## Ta in fcc Cu (at the Σ3 (111)[1-10] coherent twin STGB), on Cu sites, solute coverage 6.02 atoms/nm²
r2SCAN results
remark: the solute's site lies off the boundary plane
minimum Ta-Cu internuclear distance: 2.53 Å
Bader charge on the tantalum solute: 1.17 e
extra boundary-normal displacement of the grains compared with the clean boundary (positive = expansion): 0.24 Å